Calculated properties

BaSb2Th (space group R-3m, rhombohedral), (11-20) slab, 4.6-Å-thick slab
functional: MACE-MPA-0 (machine-learned potential)
surface energy per unit area: 0.64 J m-2